Computed values

r²SCANh gives In$_2$GeTe (I$\bar{4}$2d) a theoretical lowest direct bandgap of 0.60 eV, a mass per unit volume of 5.50 g cm⁻³ and an energy relative to the most stable decomposition products of -15 meV per atom.